Computed values

| Crystal | Symmetry | Theory | Result |
|---|---|---|---|
| NbMoO2(PO4)2 | P4 | DFT (r2SCAN) | volumetric mass density 4.12 g/cm3; E_hull (compound itself excluded from the hull) 12 meV atom⁻¹; cohesive energy per atom 5.83 eV per atom |
| Hf₂N₂Te | Immm | r2SCAN+rVV10 | volumetric mass density 8.98 g/cm3; E_hull (compound itself excluded from the hull) 13 meV atom⁻¹; cohesive energy per atom 6.77 eV per atom |
| KCoS₂ | P6₃/mmc | r2SCAN+rVV10 | volumetric mass density 3.73 g/cm3; cohesive energy per atom 3.84 eV per atom |
| KSr₅TaO₈ | I4mm | DFT (r2SCAN) | volumetric mass density 5.28 g/cm3; E_hull (compound itself excluded from the hull) 54 meV atom⁻¹; cohesive energy per atom 5.63 eV per atom |